Calculated properties

crystal  space group  case  theory  electronic density of states near the Fermi level (within about 0.4 eV) [states/eV per atom]
CuO2Sn  Pm  neutral point defect Vac(Sn) (site 2 of 3), 24-atom cell  PBE  0.306